Calculated properties

## rocksalt MgO with 4 Mg replaced by Be in a supercell of 16 formula units, single SQS, (001) film under +2% biaxial strain, space group P1
HSE06 on r2SCAN+rVV10 geometries results
remark: not checked against measurements
computed electronic band gap: 6.31 eV